DFT results

With MVS, we obtain for monoclinic C2MoN2Ru2V5 (space group #5) a density of states within about 0.4 eV of the Fermi level of 0.654 states/eV per atom.
With PET-OMat-S (machine-learned potential), we obtain for cobalt on the nickel site in rhombohedral NiRu5 (space group #155) (1 out of 4) a substitution energy of -0.02 eV.